First-principles data

HSE gives Al17O21N3 in P1 an electronic part of the relative permittivity (εel) of 3.15, a refractive index of 1.77, a birefringence magnitude of 0.015, a normal-incidence reflectivity from ε∞ of 0.078 and an αe of 37.4 Å³ per formula unit.